Relaxed structures from a DFT study of C on O's site next to C on O's site in Al2O3 (R-3c)

They can include metastable forms and reference structures, such as a clean host or a free molecule. Learned potentials proposed many of the starting structures, and made any amorphous part.

A periodic cell (Al76C2O112, charge +2), relaxed in HSE06:
190
Lattice="4.7529 10.9763 -4.3267 7.1293 -9.6043 -4.3267 -11.8822 -1.372 -4.3267" pbc="T T T"
O -0.725 -1.492 -11.878
O 1.642 0.115 -11.896
O -0.922 1.369 -11.88
Al -0.001 -0.004 -11.04
Al 0.003 -2.741 -10.562
Al -2.377 1.371 -10.559
Al 2.378 1.373 -10.58
O 5.486 1.258 -9.761
O -1.65 -5.381 -9.746
O -3.827 -4.135 -9.748
O 0.917 -4.113 -9.726
O -1.645 -2.862 -9.732
O 3.099 -2.855 -9.731
O -4.014 -1.268 -9.734
O 5.48 -1.261 -9.743
O 0.735 -1.247 -9.712
O -1.446 0.012 -9.709
O 3.293 0.004 -9.734
O -4.02 1.255 -9.722
O 0.734 1.268 -9.716
O -1.648 2.852 -9.723
O 3.101 2.852 -9.727
O -3.831 4.11 -9.73
O 0.928 4.115 -9.732
O -1.654 5.378 -9.74
Al -4.76 -5.49 -8.896
Al -0.004 -5.487 -8.893
Al -2.366 -1.378 -8.895
Al 2.388 -1.374 -8.906
Al 7.135 -1.371 -8.901
Al -4.746 2.739 -8.886
Al 4.773 2.745 -8.924
Al 0 2.753 -8.923
Al -2.377 6.861 -8.895
Al -4.758 -8.233 -8.358
Al -2.38 -4.118 -8.416
Al 2.359 -4.108 -8.41
Al -4.723 0.008 -8.408
Al 0.002 0.013 -8.393
Al 4.788 -0.023 -8.45
Al 9.51 -0.012 -8.392
Al -2.392 4.129 -8.422
Al 2.39 4.134 -8.424
Al -4.76 8.227 -8.393
O -0.93 -9.6 -7.587
O -3.104 -8.345 -7.571
O -0.734 -6.755 -7.585
O -5.483 -6.749 -7.562
O -3.302 -5.495 -7.581
O 1.446 -5.484 -7.571
O -5.482 -4.23 -7.58
O -0.733 -4.23 -7.573
O 4.005 -4.215 -7.566
O -3.096 -2.633 -7.574
O 1.636 -2.605 -7.565
O 6.402 -2.637 -7.58
O -5.645 -1.382 -7.579
O -0.917 -1.363 -7.562
O 3.823 -1.356 -7.575
O 8.591 -1.388 -7.57
O -3.087 -0.106 -7.559
O 6.417 -0.121 -7.579
O -5.473 1.482 -7.567
O 4.108 1.475 -7.625
O 8.786 1.475 -7.555
O -3.289 2.748 -7.563
O 6.231 2.745 -7.572
O -5.483 3.997 -7.564
O -0.731 4.046 -7.604
O 4.037 3.998 -7.582
O 8.774 3.999 -7.557
O -7.857 5.581 -7.572
O -3.109 5.605 -7.571
O 1.654 5.616 -7.597
O -5.678 6.856 -7.558
O -0.931 6.881 -7.584
O -3.111 8.126 -7.575
O 1.634 -0.046 -7.502
O -0.695 1.504 -7.501
O 1.454 2.739 -7.523
Al 2.528 1.411 -6.868
Al 0.006 5.557 -6.758
Al -7.134 -6.861 -6.728
Al -2.374 -6.856 -6.736
Al 2.361 -6.861 -6.727
Al -4.74 -2.756 -6.736
Al 9.512 -2.755 -6.737
Al -0.019 -2.744 -6.734
Al 4.753 -2.736 -6.74
Al -7.116 1.39 -6.722
Al -2.38 1.379 -6.719
Al 7.145 1.358 -6.731
Al -4.756 5.485 -6.725
Al 4.762 5.488 -6.74
Al -2.376 9.608 -6.75
Al 2.375 -9.602 -6.254
Al -4.757 -5.487 -6.251
Al 0 -5.484 -6.256
Al -2.381 -1.374 -6.257
Al 2.358 -1.386 -6.26
Al 7.152 -1.385 -6.264
Al 4.818 2.753 -6.273
Al -0.083 2.89 -6.323
Al -2.388 6.863 -6.252
Al 2.38 6.879 -6.266
Al 4.705 -5.459 -6.242
Al -7.111 -1.383 -6.23
Al -4.751 2.748 -6.245
Al -9.525 2.773 -6.246
Al 7.129 6.841 -6.243
O -8.627 1.362 -5.465
O 3.139 2.588 -5.488
O 0.737 4.335 -5.503
O 3.097 -8.121 -5.404
O 0.919 -6.856 -5.416
O 5.616 -6.852 -5.37
O -1.646 -5.598 -5.419
O 3.086 -5.594 -5.402
O 7.833 -5.624 -5.417
O -8.778 -4.012 -5.409
O -4.026 -4.003 -5.418
O 0.728 -3.991 -5.412
O 5.47 -4.004 -5.406
O -6.207 -2.748 -5.416
O -1.452 -2.737 -5.404
O 3.292 -2.734 -5.407
O -8.788 -1.484 -5.426
O -4.024 -1.481 -5.413
O 5.498 -1.5 -5.427
O 0.714 -1.446 -5.387
O -6.409 0.117 -5.405
O -1.632 0.116 -5.388
O 3.094 0.114 -5.438
O -3.828 1.371 -5.403
O 5.691 1.361 -5.417
O -6.417 2.631 -5.419
O -1.655 2.654 -5.398
O -4.035 4.23 -5.403
O 5.486 4.226 -5.403
O -1.464 5.496 -5.409
O 3.32 5.508 -5.441
O 5.487 6.742 -5.403
O 0.732 6.776 -5.42
O 3.101 8.337 -5.392
O 0.917 9.607 -5.404
Al 2.435 4.148 -4.701
Al -2.383 -4.115 -4.58
Al 2.377 -4.114 -4.562
Al -9.513 -0.002 -4.569
Al -4.763 -0.007 -4.566
Al 4.87 -0.042 -4.577
Al -2.397 4.137 -4.556
Al 4.724 -8.247 -4.536
C 0.898 2.178 -4.496
Al 4.749 8.211 -4.549
Al -0.135 -0.16 -4.414
Al 2.382 -6.857 -4.084
Al 0.004 -2.803 -4.078
Al 4.749 -2.76 -4.088
Al -4.752 -2.735 -4.096
Al -7.127 1.371 -4.085
Al -2.428 1.376 -4.075
Al -0.012 5.494 -4.102
Al 4.766 5.484 -4.087
Al 2.59 1.09 -4.038
C 1.421 2.71 -3.498
O -0.922 -4.131 -3.251
O -5.486 -1.26 -3.258
O 4.025 -1.248 -3.265
O 1.445 -0.073 -3.254
O -5.482 1.264 -3.252
O 3.791 4.076 -3.287
O 1.645 5.326 -3.27
O 1.649 -5.38 -3.244
O 3.829 -4.12 -3.244
O -3.107 -2.854 -3.25
O 1.647 -2.874 -3.24
O -0.743 -1.336 -3.184
O -3.311 -0.011 -3.241
O -0.817 1.174 -3.188
O 4.109 1.243 -3.231
O -3.119 2.864 -3.237
O -0.948 4.115 -3.234
Al -2.412 -1.385 -2.374
Al 2.386 -1.427 -2.374
Al -0.183 2.714 -2.286
Al -0.02 -0.04 -1.833
O 0.924 -1.39 -1.058
O 0.696 1.474 -1.078
O -1.663 -0.125 -1.047

A periodic cell (Al76C2O112, charge +1, net moment 1 μB), relaxed in HSE06:
190
Lattice="4.7529 10.9763 -4.3267 7.1293 -9.6043 -4.3267 -11.8822 -1.372 -4.3267" pbc="T T T"
O -0.729 -1.499 -11.868
O 1.641 0.112 -11.889
O -0.922 1.367 -11.889
Al -0.005 -0.003 -11.039
Al 0.003 -2.739 -10.556
Al -2.377 1.372 -10.568
Al 2.373 1.377 -10.582
O 5.481 1.261 -9.758
O 3.105 2.862 -9.753
O 0.925 4.126 -9.758
O -1.634 -5.357 -9.734
O -3.825 -4.13 -9.749
O 0.918 -4.112 -9.721
O -1.647 -2.854 -9.729
O 3.096 -2.852 -9.726
O -4.014 -1.268 -9.734
O 5.472 -1.257 -9.739
O 0.733 -1.246 -9.708
O -1.449 0.012 -9.717
O 3.29 0.006 -9.737
O -4.021 1.258 -9.726
O 0.731 1.269 -9.729
O -1.646 2.858 -9.74
O -3.83 4.106 -9.731
O -1.652 5.378 -9.749
Al -4.751 -5.499 -8.913
Al 0.008 -5.481 -8.883
Al -2.366 -1.368 -8.89
Al 2.384 -1.365 -8.893
Al 7.126 -1.368 -8.901
Al -4.75 2.741 -8.886
Al 4.761 2.749 -8.924
Al 0.006 2.761 -8.929
Al -2.376 6.854 -8.891
Al -4.756 -8.245 -8.397
Al -2.374 -4.105 -8.414
Al 2.367 -4.103 -8.408
Al -4.73 0.007 -8.411
Al 0.006 0.024 -8.388
Al 4.77 -0.008 -8.437
Al 9.509 -0.01 -8.397
Al -2.389 4.121 -8.424
Al 2.392 4.145 -8.44
Al -4.767 8.221 -8.379
O -0.932 -9.599 -7.589
O -3.106 -8.344 -7.584
O -5.474 -6.75 -7.587
O -0.735 -6.75 -7.593
O -3.297 -5.493 -7.599
O 1.449 -5.481 -7.572
O -5.478 -4.23 -7.585
O -0.728 -4.221 -7.568
O 4.011 -4.219 -7.569
O -3.098 -2.628 -7.573
O 1.64 -2.603 -7.561
O 6.402 -2.638 -7.58
O -5.655 -1.38 -7.578
O -0.917 -1.356 -7.56
O 3.823 -1.356 -7.57
O 8.586 -1.381 -7.569
O -3.094 -0.102 -7.563
O 6.409 -0.118 -7.577
O -5.486 1.478 -7.57
O 4.074 1.481 -7.621
O 8.782 1.477 -7.557
O -3.299 2.746 -7.568
O 6.231 2.741 -7.579
O 1.461 2.772 -7.593
O -5.499 3.991 -7.564
O -0.734 4.045 -7.611
O 4.05 4.018 -7.616
O 8.778 3.999 -7.567
O -7.862 5.575 -7.57
O -3.112 5.599 -7.571
O 1.653 5.625 -7.605
O -0.933 6.88 -7.585
O -3.115 8.118 -7.567
O 1.64 -0.041 -7.501
O -0.71 1.513 -7.544
O -5.68 6.847 -7.546
Al 2.475 1.457 -6.799
Al 0.001 5.551 -6.76
Al -7.124 -6.864 -6.738
Al -2.378 -6.856 -6.747
Al 2.366 -6.859 -6.73
Al -4.743 -2.753 -6.737
Al -0.013 -2.733 -6.722
Al 4.752 -2.74 -6.741
Al 9.505 -2.743 -6.742
Al -7.13 1.377 -6.726
Al -2.37 1.383 -6.714
Al 7.144 1.359 -6.731
Al -4.759 5.477 -6.723
Al 4.754 5.489 -6.744
Al -2.382 9.607 -6.743
Al 2.373 -9.606 -6.254
Al -4.756 -5.482 -6.265
Al 0.001 -5.477 -6.251
Al 4.728 -5.476 -6.251
Al 2.359 -1.371 -6.251
Al 7.145 -1.382 -6.263
Al 4.821 2.756 -6.286
Al -0.041 2.873 -6.329
Al 2.377 6.869 -6.26
Al -7.118 -1.392 -6.229
Al -2.382 -1.365 -6.248
Al -4.758 2.742 -6.247
Al -9.491 2.821 -6.223
Al 7.124 6.828 -6.244
Al -2.392 6.864 -6.246
O 7.862 -5.635 -5.46
O -8.644 1.36 -5.479
O 3.193 2.64 -5.53
O 0.721 4.356 -5.514
O 3.102 -8.123 -5.409
O 0.924 -6.856 -5.424
O 5.647 -6.854 -5.383
O -1.649 -5.589 -5.43
O 3.096 -5.596 -5.406
O -8.78 -4.03 -5.397
O -4.026 -4 -5.424
O 0.73 -3.993 -5.408
O 5.478 -4.008 -5.415
O -6.209 -2.753 -5.414
O -1.455 -2.735 -5.409
O 3.296 -2.736 -5.406
O -8.776 -1.5 -5.398
O -4.034 -1.481 -5.415
O 0.721 -1.456 -5.378
O 5.495 -1.498 -5.422
O -6.418 0.115 -5.406
O -1.662 0.114 -5.388
O 3.108 0.106 -5.405
O -3.842 1.373 -5.402
O 5.696 1.361 -5.419
O -6.426 2.63 -5.419
O -1.659 2.649 -5.412
O -4.039 4.229 -5.407
O 5.491 4.228 -5.408
O -1.473 5.503 -5.412
O 3.305 5.488 -5.433
O 5.479 6.734 -5.402
O 0.728 6.787 -5.42
O 3.099 8.33 -5.393
O 0.911 9.606 -5.405
C 0.828 1.773 -4.855
Al 2.395 4.086 -4.7
Al 4.738 -8.247 -4.55
Al -2.38 -4.105 -4.578
Al 2.378 -4.116 -4.563
Al -9.516 -0.01 -4.57
Al -4.767 -0.005 -4.566
Al 4.848 -0.031 -4.581
Al -2.389 4.127 -4.568
Al -0.088 -0.06 -4.455
Al 4.743 8.201 -4.543
Al 2.384 -6.86 -4.091
Al 0.005 -2.767 -4.076
Al 4.752 -2.759 -4.089
Al -4.755 -2.734 -4.097
Al -7.129 1.372 -4.085
Al -2.424 1.364 -4.067
Al -0.001 5.486 -4.108
Al 4.741 5.467 -4.096
Al 2.525 1.027 -3.981
C 1.223 2.569 -3.88
O -0.921 -4.12 -3.251
O -3.11 -2.85 -3.253
O -5.497 -1.262 -3.259
O -5.488 1.265 -3.251
O -0.941 4.107 -3.252
O 3.763 4.058 -3.27
O 1.652 -5.387 -3.245
O 3.834 -4.124 -3.247
O 1.65 -2.887 -3.231
O -0.743 -1.312 -3.207
O 4.025 -1.261 -3.248
O 1.453 -0.124 -3.154
O -3.33 -0.018 -3.241
O 4.08 1.236 -3.227
O -3.122 2.863 -3.243
O 1.645 5.328 -3.25
O -0.88 1.151 -3.111
Al -2.403 -1.381 -2.384
Al -0.127 2.675 -2.357
Al 2.389 -1.454 -2.342
Al -0.022 -0.057 -1.848
O 0.709 1.46 -1.076
O 0.917 -1.409 -1.03
O -1.664 -0.146 -1.03

A periodic cell (Al76C2O112, net moment 2 μB), relaxed in HSE06:
190
Lattice="4.7529 10.9763 -4.3267 7.1293 -9.6043 -4.3267 -11.8822 -1.372 -4.3267" pbc="T T T"
O -0.728 -1.496 -11.869
O 1.643 0.111 -11.886
O -0.919 1.369 -11.893
Al -0.003 0.001 -11.037
Al 0.003 -2.737 -10.558
Al -2.368 1.375 -10.57
Al 2.371 1.378 -10.58
O 5.479 1.263 -9.75
O 3.105 2.864 -9.757
O 0.924 4.127 -9.753
O -1.638 -5.366 -9.736
O -3.822 -4.128 -9.744
O 0.912 -4.111 -9.722
O -1.644 -2.856 -9.728
O 3.091 -2.848 -9.727
O -4.004 -1.27 -9.736
O 5.47 -1.252 -9.735
O 0.733 -1.246 -9.707
O -1.447 0.011 -9.72
O 3.289 0.008 -9.734
O -4.012 1.26 -9.728
O 0.731 1.27 -9.725
O -1.641 2.859 -9.736
O -3.825 4.107 -9.731
O -1.648 5.378 -9.745
Al -4.748 -5.503 -8.913
Al 0.003 -5.486 -8.886
Al -2.36 -1.368 -8.888
Al 2.382 -1.358 -8.881
Al 7.123 -1.366 -8.899
Al -4.747 2.741 -8.888
Al 4.75 2.747 -8.916
Al 0.012 2.761 -8.896
Al -2.374 6.854 -8.889
Al -4.752 -8.246 -8.426
Al -2.372 -4.109 -8.414
Al 2.358 -4.098 -8.407
Al -4.728 0.004 -8.412
Al 0.013 0.028 -8.381
Al 4.757 0.004 -8.42
Al 9.511 -0.009 -8.402
Al -2.384 4.119 -8.419
Al 2.39 4.139 -8.431
Al -4.766 8.224 -8.384
O -0.931 -9.601 -7.585
O -3.107 -8.344 -7.586
O -5.471 -6.754 -7.59
O -0.735 -6.75 -7.59
O -3.294 -5.493 -7.595
O 1.445 -5.482 -7.571
O -5.471 -4.235 -7.58
O -0.727 -4.221 -7.568
O 3.995 -4.212 -7.566
O -3.092 -2.63 -7.571
O 1.641 -2.604 -7.56
O 6.404 -2.636 -7.578
O -5.641 -1.387 -7.577
O -0.915 -1.356 -7.56
O 3.829 -1.362 -7.57
O 8.589 -1.379 -7.568
O -3.094 -0.104 -7.565
O 6.409 -0.116 -7.575
O -5.484 1.478 -7.572
O 4.051 1.486 -7.604
O 8.786 1.478 -7.561
O -3.304 2.746 -7.571
O 6.236 2.737 -7.581
O 1.461 2.782 -7.593
O -5.497 3.995 -7.565
O -0.739 4.037 -7.592
O 4.057 4.027 -7.625
O 8.783 4 -7.569
O -7.86 5.579 -7.57
O -3.112 5.6 -7.571
O 1.654 5.627 -7.6
O -0.931 6.878 -7.582
O -3.114 8.118 -7.564
O 1.647 -0.05 -7.497
O -0.719 1.51 -7.547
O -5.679 6.849 -7.547
Al -0.001 5.54 -6.752
Al -7.118 -6.866 -6.735
Al -2.379 -6.86 -6.743
Al 2.362 -6.86 -6.73
Al -4.736 -2.755 -6.733
Al -0.006 -2.73 -6.718
Al 4.753 -2.742 -6.737
Al 9.507 -2.749 -6.741
Al -7.132 1.366 -6.733
Al -2.373 1.384 -6.714
Al 7.152 1.357 -6.729
Al 2.425 1.469 -6.705
Al -4.76 5.479 -6.722
Al 4.754 5.489 -6.743
Al -2.384 9.608 -6.734
Al 2.373 -9.605 -6.252
Al -4.751 -5.485 -6.263
Al -0.001 -5.478 -6.25
Al 4.731 -5.479 -6.253
Al 7.148 -1.383 -6.261
Al 4.833 2.75 -6.292
Al -0.051 2.848 -6.263
Al 2.376 6.864 -6.253
Al -7.117 -1.394 -6.234
Al -2.376 -1.361 -6.244
Al 2.372 -1.358 -6.239
Al -4.761 2.742 -6.248
Al -9.497 2.799 -6.247
Al 7.127 6.829 -6.245
Al -2.394 6.868 -6.243
O 7.863 -5.628 -5.459
O -8.631 1.359 -5.47
O 3.243 2.666 -5.522
O 0.715 4.364 -5.497
O 3.104 -8.123 -5.408
O 0.924 -6.859 -5.423
O 5.655 -6.856 -5.399
O -1.649 -5.588 -5.428
O 3.096 -5.597 -5.405
O -8.778 -4.031 -5.394
O -4.021 -4.002 -5.421
O 0.73 -3.995 -5.407
O 5.478 -4.009 -5.411
O -6.204 -2.753 -5.408
O -1.453 -2.735 -5.408
O 3.299 -2.739 -5.402
O -8.77 -1.504 -5.391
O -4.03 -1.483 -5.411
O 0.726 -1.462 -5.381
O 5.507 -1.504 -5.415
O -6.414 0.11 -5.403
O -1.663 0.119 -5.394
O 3.168 0.078 -5.389
O -3.853 1.368 -5.404
O 5.715 1.358 -5.418
O -6.422 2.627 -5.415
O -1.705 2.662 -5.412
O -4.05 4.235 -5.407
O 5.505 4.233 -5.415
O -1.481 5.511 -5.41
O 3.304 5.482 -5.427
O 5.481 6.737 -5.403
O 0.726 6.793 -5.419
O 3.101 8.331 -5.394
O 0.914 9.608 -5.404
C 0.913 1.741 -4.959
Al 2.393 4.051 -4.682
Al 4.748 -8.244 -4.56
Al -2.374 -4.106 -4.572
Al 2.378 -4.116 -4.562
Al -9.517 -0.011 -4.575
Al -4.766 -0.006 -4.563
Al 4.847 -0.032 -4.575
Al -2.402 4.138 -4.564
Al -0.044 -0.006 -4.486
Al 4.746 8.205 -4.546
Al 2.386 -6.861 -4.092
Al 4.757 -2.762 -4.086
Al -4.752 -2.736 -4.092
Al 0.007 -2.748 -4.075
Al -7.133 1.37 -4.089
Al -2.418 1.37 -4.074
Al 0.002 5.481 -4.105
Al 4.739 5.465 -4.098
Al 2.514 1.078 -4.006
C 1.269 2.549 -3.838
O -3.107 -2.847 -3.251
O -5.496 -1.264 -3.252
O 3.786 4.072 -3.259
O 1.655 -5.387 -3.246
O -0.918 -4.114 -3.249
O 3.838 -4.128 -3.244
O 1.654 -2.888 -3.23
O -0.74 -1.298 -3.218
O 4.042 -1.28 -3.231
O 1.464 -0.128 -3.157
O -3.33 -0.014 -3.241
O 4.099 1.218 -3.229
O -5.492 1.263 -3.247
O -3.133 2.863 -3.241
O -0.977 4.136 -3.25
O 1.647 5.338 -3.245
O -0.875 1.159 -3.129
Al -2.392 -1.374 -2.391
Al 2.395 -1.446 -2.35
Al -0.106 2.696 -2.424
Al -0.008 -0.045 -1.873
O 0.713 1.461 -1.076
O 0.918 -1.407 -1.031
O -1.658 -0.144 -1.038

A periodic cell (Al76C2O112, charge +2), relaxed in DD-r2SCAN (32.2% exact exchange):
190
Lattice="4.7188 10.8976 -4.2966 7.0782 -9.5354 -4.2966 -11.797 -1.3622 -4.2966" pbc="T T T"
O -0.72 -1.479 -11.795
O 1.629 0.115 -11.814
O -0.915 1.36 -11.797
Al -0.002 -0.003 -10.962
Al 0.003 -2.72 -10.489
Al -2.36 1.363 -10.487
Al 2.361 1.365 -10.508
O -1.637 -5.341 -9.678
O -3.8 -4.104 -9.68
O 0.91 -4.082 -9.658
O -1.633 -2.839 -9.665
O 3.077 -2.832 -9.663
O -3.985 -1.258 -9.667
O 5.441 -1.251 -9.675
O 3.269 0.006 -9.666
O -3.991 1.249 -9.655
O 5.447 1.251 -9.694
O -1.636 2.832 -9.656
O 3.079 2.832 -9.659
O -3.804 4.082 -9.662
O 0.921 4.087 -9.665
O -1.642 5.342 -9.673
O 0.729 -1.237 -9.645
O -1.437 0.013 -9.642
O 0.729 1.261 -9.649
Al 0 2.735 -8.861
Al 4.739 2.727 -8.861
Al -4.726 -5.45 -8.834
Al -0.003 -5.446 -8.831
Al -2.349 -1.367 -8.832
Al 2.371 -1.362 -8.843
Al 7.083 -1.359 -8.838
Al -4.712 2.721 -8.823
Al -2.36 6.814 -8.833
Al -2.363 -4.087 -8.359
Al 2.342 -4.077 -8.353
Al -4.69 0.009 -8.35
Al 4.753 -0.021 -8.392
Al -2.375 4.101 -8.365
Al 2.373 4.106 -8.366
Al -4.724 -8.173 -8.302
Al 0.001 0.015 -8.336
Al 9.442 -0.011 -8.335
Al -4.726 8.17 -8.336
O 4.079 1.465 -7.572
O -0.727 4.02 -7.553
O -0.923 -9.53 -7.534
O -3.082 -8.283 -7.518
O -5.444 -6.7 -7.51
O -0.729 -6.705 -7.532
O -3.278 -5.454 -7.529
O 1.437 -5.443 -7.518
O -5.443 -4.197 -7.527
O -0.729 -4.197 -7.52
O 3.976 -4.183 -7.514
O -3.074 -2.614 -7.521
O 1.624 -2.585 -7.512
O 6.355 -2.617 -7.527
O -5.603 -1.371 -7.527
O -0.91 -1.351 -7.509
O 8.53 -1.376 -7.518
O 3.796 -1.345 -7.522
O -3.066 -0.103 -7.507
O 6.37 -0.118 -7.526
O 1.623 -0.044 -7.451
O -5.434 1.473 -7.515
O 8.722 1.466 -7.503
O -3.265 2.73 -7.511
O 1.443 2.721 -7.471
O 6.188 2.727 -7.52
O -5.444 3.971 -7.512
O 4.008 3.972 -7.53
O 8.71 3.973 -7.505
O -7.801 5.542 -7.519
O -3.088 5.566 -7.518
O 1.642 5.577 -7.545
O -5.636 6.808 -7.505
O -0.924 6.834 -7.531
O -3.09 8.07 -7.523
O -0.691 1.495 -7.45
Al 2.511 1.403 -6.819
Al -7.082 -6.811 -6.681
Al -2.357 -6.805 -6.689
Al 2.344 -6.81 -6.68
Al -4.706 -2.735 -6.688
Al -0.018 -2.723 -6.686
Al 4.719 -2.714 -6.692
Al 9.443 -2.734 -6.69
Al -7.064 1.382 -6.675
Al -2.363 1.37 -6.671
Al 7.093 1.35 -6.684
Al -4.722 5.448 -6.678
Al 0.006 5.52 -6.71
Al 4.728 5.45 -6.693
Al -2.359 9.541 -6.702
Al -0.084 2.874 -6.283
Al 2.358 -9.532 -6.212
Al -4.723 -5.446 -6.209
Al -0.001 -5.443 -6.214
Al 4.671 -5.418 -6.199
Al -7.06 -1.371 -6.187
Al -2.365 -1.363 -6.214
Al 2.341 -1.374 -6.217
Al 7.101 -1.373 -6.221
Al -4.717 2.731 -6.203
Al 4.784 2.735 -6.231
Al -9.455 2.755 -6.202
Al -2.371 6.815 -6.209
Al 2.364 6.831 -6.223
Al 7.078 6.794 -6.201
O 3.118 2.574 -5.453
O 0.731 4.306 -5.466
O 3.075 -8.062 -5.367
O 0.912 -6.805 -5.379
O -1.634 -5.556 -5.382
O 3.064 -5.552 -5.365
O 7.777 -5.582 -5.38
O -8.715 -3.982 -5.371
O -3.997 -3.973 -5.381
O 0.723 -3.962 -5.374
O 5.431 -3.975 -5.369
O -6.163 -2.727 -5.379
O -1.442 -2.716 -5.367
O 3.268 -2.713 -5.369
O -8.725 -1.471 -5.389
O -3.995 -1.468 -5.376
O 5.459 -1.487 -5.389
O -6.362 0.117 -5.368
O -1.62 0.116 -5.351
O 3.073 0.114 -5.399
O -8.565 1.353 -5.426
O -3.802 1.363 -5.365
O 5.65 1.353 -5.38
O -6.371 2.615 -5.381
O -1.642 2.637 -5.361
O -4.006 4.201 -5.366
O 5.448 4.197 -5.366
O -1.454 5.459 -5.372
O 3.296 5.471 -5.404
O 0.727 6.731 -5.383
O 5.448 6.696 -5.366
O 3.079 8.278 -5.355
O 0.909 9.539 -5.367
O 5.574 -6.802 -5.332
O 0.709 -1.434 -5.349
Al 2.418 4.121 -4.669
Al 4.69 -8.187 -4.503
Al -2.366 -4.083 -4.547
Al 2.36 -4.083 -4.529
Al -9.446 -0.001 -4.536
Al -4.728 -0.005 -4.534
Al 4.835 -0.04 -4.546
C 0.894 2.163 -4.46
Al -2.38 4.109 -4.524
Al 4.715 8.154 -4.517
Al -0.135 -0.159 -4.382
Al 2.364 -6.806 -4.057
Al 0.003 -2.781 -4.05
Al -4.718 -2.713 -4.069
Al 4.715 -2.738 -4.06
Al -7.077 1.363 -4.058
Al 4.733 5.446 -4.059
Al -0.011 5.456 -4.075
Al 2.572 1.078 -4.007
Al -2.412 1.368 -4.047
C 1.412 2.69 -3.471
O 3.766 4.049 -3.265
O 1.637 -5.341 -3.222
O -0.915 -4.1 -3.229
O 3.802 -4.088 -3.221
O 1.635 -2.851 -3.218
O -3.085 -2.831 -3.227
O -5.447 -1.25 -3.236
O -0.739 -1.326 -3.163
O 3.995 -1.238 -3.243
O 1.433 -0.074 -3.231
O -3.287 -0.01 -3.219
O -0.814 1.165 -3.163
O 4.08 1.236 -3.209
O -5.443 1.257 -3.23
O -3.098 2.844 -3.214
O -0.941 4.086 -3.212
O 1.633 5.291 -3.248
Al -2.396 -1.374 -2.356
Al 2.368 -1.416 -2.356
Al -0.185 2.695 -2.269
Al -0.021 -0.039 -1.821
O 0.691 1.463 -1.07
O 0.916 -1.379 -1.05
O -1.651 -0.123 -1.039
